Within HSE06, Hg2Al3GaSe4 (Cm, No. 8) (remark: doubtful: it includes the strain energy of another functional's geometry) is found to have a mixing energy relative to HgGa2Se2 and HgAl2Se2 in the C2/m structure of -4.185 meV atom⁻¹.